{"formula": "amorphous SiO2 surface bearing 4.1 OH groups per nm²", "case": "tricarbonyl(trimethylenemethane)ruthenium adsorbed on a full inhibitor layer of 1,2,4-triazole (bound by triazole + OH* → C2H2N3* + H2O; 3.4 per nm²), 1.45 nm² cell", "xc": "rev-vdW-DF2//r2SCAN+rVV10", "remark": "not checked against measurements; one patch of a glass that a learned potential made; the slab has a lower form", "molecular adsorption energy (negative if bound) [eV]": -0.51}
{"formula": "bare Ru(0001) versus amorphous Si3N4 with 4.3 F and 4.3 NH per nm²", "case": "initial uptake of tricarbonyl(trimethylenemethane)ruthenium with no inhibitor, precursor at 10 Pa", "xc": "transition-state theory on optB88-vdW//r2SCAN+rVV10 (no better than guessing on published processes)", "remark": "r2SCAN+rVV10 missed its lab check on sticking probabilities; first steps on ideal surfaces, not a film's selectivity; one patch of a glass that a learned potential made; the limits are for a further step that takes 1 s or no time; the slab has a lower form; this approach missed its lab check on selectivity; uptake on Ru(0001) may be too high; uptake on fluorinated Si3N4 may be too low", "lower limit of log10 of the uptake rate on Ru(0001) over that on fluorinated Si3N4 (250 °C)": 10.9, "lower limit of log10 of the uptake rate on Ru(0001) over that on fluorinated Si3N4 (350 °C)": 9.9, "upper limit of log10 of the uptake rate on Ru(0001) over that on fluorinated Si3N4 (250 °C)": 13.4, "upper limit of log10 of the uptake rate on Ru(0001) over that on fluorinated Si3N4 (350 °C)": 12.7}
{"formula": "hydroxylated β-Ga2O3(010), with 5.8 terminal OH and 5.8 bridging OH per nm²", "case": "reaction O-H* + O-Sn(NMe2)3* → (O)2Sn(NMe2)2* + HNMe2 (later ligand exchange; following O-H* + Sn(NMe2)4 → O-Sn(NMe2)3* + HNMe2; the grafted Sn is bonded to one O and one OH of the surface), 1.37 nm² cell", "xc": "RPBE//r2SCAN+rVV10", "remark": "not checked against measurements; the initial surface has a lower form", "reaction energy (to the separated products) [eV]": -0.34, "reaction energy (to the separated products, at the best site found) [eV]": -1.52, "reaction energy (to the adsorbed products, before desorption) [eV]": -0.69}
{"formula": "reaction AlH3(N(CH3)3)* → AlH3* + N(CH3)3* on Mo(110) precovered with 10.7 F per nm²", "case": "1.12 nm² cell", "xc": "rev-vdW-DF2", "remark": "this method missed its lab check on clean surfaces' barriers; the layer has a lower arrangement that the search missed; the barrier may be too high, as the path starts above the reactants' lowest state; the layer rearranges into a higher form than its reference, and a lower one may exist; only an estimate, as no saddle converged", "energy of the transition state relative to the gas-phase reactant [eV]": -1.47}
{"formula": "InGaZnO4 quenched into the amorphous state at 270 K ps⁻¹", "case": "O atom (bonded to 1 In and 2 Ga; 3.65 Å from the defect) at interstitial H (charge -1; as H on metal; nearest metals In at 1.8 Å, In at 1.9 Å, In at 2.6 Å, Zn at 3.2 Å and In at 3.6 Å)", "xc": "LAK on r2SCAN geometries", "remark": "such values missed their lab check; a learned potential made the glass; usually not the lowest form at this charge", "quadrupole coupling C_Q of ¹⁷O [MHz]": 5.14}
{"formula": "IrSi (iridium monosilicide)", "sg": "Pnma", "case": "iridium vacancy defect", "xc": "r2SCAN meta-GGA", "remark": "not checked against measurements; the perfect crystal would probably distort at 0 K; a lower path may exist; the crystal distorts easily, so it may depend on the cell", "migration volume (along b) [Å³]": 7.5, "magnitude of the saddle's imaginary frequency (along b) [THz]": 1.2}
{"formula": "gas-phase ligand exchange Cu(iPr-amd) + Al(CH3)3 → Cu(CH3) + Al(iPr-amd)(CH3)2", "case": "iPr-amd: N,N'-diisopropylacetamidinate", "xc": "ωB97X-D3(BJ)", "Cu-C distance (new bond in the first product) [Å]": 1.91, "Cu-C Mayer bond order (new bond in the first product)": 1.11, "Hirshfeld charge on the Cu in the first product [e]": 0.27, "Al-N distance (new bond in the second product) [Å]": 1.94, "Al-N Mayer bond order (new bond in the second product)": 1.30, "Hirshfeld charge on the Al in the second product [e]": 0.47}
{"formula": "B1-phase AlN with Be occupying 16.7% and Hf occupying 16.7% of cation sites", "case": "stress-free, one quasi-random Al32Be8Hf8N48 cell", "xc": "DFT (PBEsol)", "remark": "not checked against measurements", "lattice constant a [Å]": 4.147}